DFT results

When the (20-21) facet of NiAs-type ScTe (P63/mmc, #194) is calculated with PBEsol, the surface energy is 0.82 J/m². When the (001) facet of GeSe4Zn2 (I-4, #82) is calculated with r2SCAN, the surface energy is 0.50 J/m². When the (20-1) facet of BiO2 (C2/c, #15) is calculated with r2SCAN, the surface energy is 0.88 J/m². We ran r2SCAN+rVV10 on the (110) facet of CuIn2Se4 (Fd-3m, #227) and found that its surface energy is 0.44 J/m². When the (111) facet of Hf3Si4Zr2 (P41212, #92) is calculated with r2SCAN, the surface energy is 2.16 J/m². When the (010) surface of Cu3SeBr2 (Imm2) is calculated with r2SCAN, the surface energy is 0.11 J/m². When the (10-1) facet of AsCsF4 (P21, #4) is calculated with r2SCAN, the surface energy is 0.15 J/m². When the (221) facet of OSc3Tl (Pm-3m, #221) is calculated with r2SCAN+rVV10, the surface energy is 1.50 J/m². We ran r2SCAN on the (11-3) facet of Ag2In3Sr (C2/m, #12) and found that its surface energy is 0.61 J/m². When the (100) facet of triclinic La2O9W2 is calculated with r2SCAN, the surface energy is 0.61 J/m². We ran r2SCAN+rVV10 on the (130) facet of Bi2Ca3O (Cmcm, #63) and found that its surface energy is 0.70 J/m². We ran r2SCAN+rVV10 on the (100) surface of In2Se3 (Cc) (remark: perhaps lowered by a distortion) and found that its surface energy is 0.47 J/m².